{"compound": "Ru3OsTe4Se4", "space_group": "C2/m, no. 12", "method": "hybrid DFT (HSE06)", "remark": "doubtful: it includes the strain energy of another functional's geometry", "energy of mixing from OsTeSe and RuTeSe in the P2/m structure [meV/atom]": -0.490}